{"formula": "ZnFe2Co", "sg": "P4mm", "xc": "MVS", "mean density of states in a window of roughly ±0.2 eV centred on EF [states/eV per atom]": 0.719, "average vF [10⁵ m/s]": 2.862, "DOS spin polarization near EF [%]": -61.49, "maximum spin magnetic moment on a single atom [Bohr magnetons]": 2.853}